Simulation summary

Calculations on a neutral Sb vacancy in SbAsS3 (space group P21/c) with r²SCAN+rVV10 yield a change of the net moment by a vacancy of 1 μB. Calculations on a neutral silver monovacancy in TaAgCs$_{2}$Te$_{4}$ (space group #70) with DFT-r2SCAN yield a change of the net moment by a vacancy of 0.00 μB. With r²SCAN+rVV10, we obtain for a neutral sulfur monovacancy in Li$_{5}$GeS$_{2}$ (space group #164) a change of the net moment by a vacancy of 0.00 μB. Calculations on a neutral tantalum monovacancy in Ta$_{41}$Si$_{23}$ (space group #89) with DFT-r2SCAN yield a change of the net moment by a vacancy of 0.00 μB.